{"compound": "TlSnNb2S4", "space_group": "Pmm2, orthorhombic", "method": "r2SCAN+rVV10", "magnetic moment [μB per atom]": 0.0}
{"compound": "BaLa3Zn4", "space_group": "Im-3m, cubic", "method": "r²SCAN", "magnetic moment [μB per atom]": 0.0}
{"compound": "NaTaN2", "space_group": "R-3m, rhombohedral", "method": "r2SCAN+rVV10", "magnetic moment [μB per atom]": 0.0}
{"compound": "IrAsSe", "space_group": "R-3", "method": "r2SCAN+rVV10", "magnetic moment [μB per atom]": 0.0}
{"compound": "Cs17Pr18CuS36", "space_group": "P3m1, trigonal", "method": "HSEsol", "remark": "4f moments left out", "magnetic moment [μB per atom]": 0.0}
{"compound": "Re7MnB16", "space_group": "Pmma, orthorhombic", "method": "r²SCAN", "remark": "the magnetic order is undecided", "magnetic moment [μB per atom]": 0.0}
{"compound": "Ti2MoFe", "space_group": "Fm-3m, cubic", "method": "r²SCAN", "remark": "the magnetic order is undecided", "magnetic moment [μB per atom]": 0.3}
{"compound": "RbNi12CuZn9Sb2", "space_group": "P4mm, tetragonal", "method": "r²SCAN", "magnetic moment [μB per atom]": 0.0}
{"compound": "Sr12O11", "space_group": "P2/m, monoclinic", "method": "r²SCAN", "magnetic moment [μB per atom]": 0.0}
{"compound": "CsLuO2", "space_group": "P63/mmc, hexagonal", "method": "r²SCAN", "magnetic moment [μB per atom]": 0.0}
{"compound": "Ta6CN2", "space_group": "P312", "method": "GGA-PBEsol", "magnetic moment [μB per atom]": 0.0}
{"compound": "AuVO4", "space_group": "P4/n, tetragonal", "method": "r²SCAN", "magnetic moment [μB per atom]": 0.0}
{"compound": "HfTi2O6", "space_group": "C2/m, monoclinic", "method": "r2SCAN+rVV10", "magnetic moment [μB per atom]": 0.0}
{"compound": "LaLu(BO3)2", "space_group": "P-1, triclinic", "method": "r²SCAN", "magnetic moment [μB per atom]": 0.0}
{"compound": "K2Li3MnO4", "space_group": "I41/acd, tetragonal", "method": "r2SCAN+U", "magnetic moment [μB per atom]": 0.0}
{"compound": "Sr8NiFe6RhO24", "space_group": "P4/mmm, tetragonal", "method": "r²SCAN", "magnetic moment [μB per atom]": 0.7}